Calculated properties

Calculations on vacancy-assisted antimony migration in SiTi (Pnma, no. 62) (Si-site substitution plus Si vacancy, b < c < a cell convention, element-rich limits at the elemental phases or spontaneous vacancy onset, ignoring other compounds) with RPBE on r2SCAN geometries (remark: the same calculation in r2SCAN missed its lab check; diffusion in real samples may be far faster) yield an activation energy for diffusion including vacancy formation in the titanium-rich limit of 3.66 eV and an activation energy for diffusion including vacancy formation in the silicon-rich limit of 5.14 eV.
With rev-vdW-DF2, we obtain for the band of the bend of OH bonded to two Al and Ti (the 2nd highest in wavenumber of 4 such; one mode per cell) at the reacting site after the step O-SiMe3* + TiCl4 → O-TiCl3* + SiMe3Cl (earlier: SiMe3(NMe2) binds at O-H and loses NMe2 as HNMe2) on hydroxylated α-Al$_{2}$O$_{3}$(0001) slab bearing 15.3 bridging OH per square nanometer of surface (1.4 nm² per periodic cell) (remark: not checked against measurements; the product may have lower forms) an IR intensity per cell from the dynamic dipole normal to the surface of 41 km/mol.
With LAK on r2SCAN geometries, we obtain for GaSb:S (F-43m, N_S = 2.7×10²⁰ cm⁻³, 1.56% of Sb sites) (neutral dopants in a periodic supercell, lattice constants fixed at the undoped r2SCAN+rVV10 values, without SOC) (remark: not checked against measurements) an energy shift of the top of the valence band on doping, with the cores of the host atoms lined up of -0.039 eV, an unfolded spectral weight of the valence band maximum of 97 % and a S share of the VB edge of 0.4 %.
Calculations on CSi (F$\bar{4}$3m, no. 216) (compressive loading in the [100] direction, uniaxial stress state) with DFT (r2SCAN) yield a compressive Cauchy stress at a compressive strain of 0.8% of 2.76 GPa, a compressive Cauchy stress at a compressive strain of 2% of 6.77 GPa, a compressive Cauchy stress at a compressive strain of 4% of 13.0 GPa, a compressive Cauchy stress at a compressive strain of 6% of 18.8 GPa, a compressive Cauchy stress at a compressive strain of 8% of 23.9 GPa and a compressive Cauchy stress at a compressive strain of 10% of 28.6 GPa.
With DD-r2SCAN, we obtain for a nearest-neighbor Al$_{\mathrm{Si}}$–H$_{\mathrm{i}}$ pair in beta-N$_{4}$Si$_{3}$ (spin magnetic moments of 0 and 1 μB in charge states 0 and -1, respectively, metastable in charge state 0) (remark: a lower electronic state was found; one charge is never the lowest (negative U); one vibration describes it poorly; from an extrapolated curve; such barriers missed their lab check, and real ones can be far lower) a classical barrier for electron capture at charge state 0 (configuration-coordinate diagram) of 0.07 eV.
Calculations on a Sb$_{\mathrm{Ta}}$ center in Si$_{2}$Ta (P6$_{2}$22, no. 180) with DFT (r2SCAN) yield a net Bader charge of antimony of 0.22 e, an atomic magnetic moment of antimony of 0 μB, a V$_{rel}$ of 11.8 Å³, a minimum Sb-Si distance of 2.69 Å and a minimum Sb-Ta distance of 3.23 Å.
Calculations on an O atom (bonded to 1 In and 3 Zn; 3.52 Å from the defect) at an O vacancy (charge +2; the missing O was bonded to 5 Zn; nearest metals Zn at 2.0 Å, Zn at 2.1 Å, Zn at 2.1 Å, Zn at 2.5 Å and Zn at 2.5 Å) in amorphous In-Zn-O with In:Zn = 1:2 with DFT (r2SCAN) (remark: such values missed their lab check; a learned potential made the glass; includes a lasting rearrangement of the glass) yield a ¹⁷O C_Q of 2.39 MHz and a η (EFG) of 0.62.
Calculations on cleavage along the (101) plane of BaO$_{3}$Ti (P4mm, no. 99) (tetragonal perovskite, both surfaces O-terminated, interplanar spacing 0.05 Å at the cut) with DFT (r2SCAN) (remark: in r2SCAN the structure is unstable, or nearly so, even before it's strained; on a k-mesh that may miss the band edges) yield a calculated E$_{g}$ with the two halves rigidly pulled apart by 0.15 Å of 2.19 eV, a calculated E$_{g}$ with the two halves rigidly pulled apart by 0.3 Å of 2.04 eV, a calculated E$_{g}$ with the two halves rigidly pulled apart by 0.45 Å of 1.87 eV, a calculated E$_{g}$ with the two halves rigidly pulled apart by 0.6 Å of 1.68 eV, a calculated E$_{g}$ with the two halves rigidly pulled apart by 0.8 Å of 1.44 eV and a calculated E$_{g}$ with the two halves rigidly pulled apart by 1.05 Å of 1.13 eV.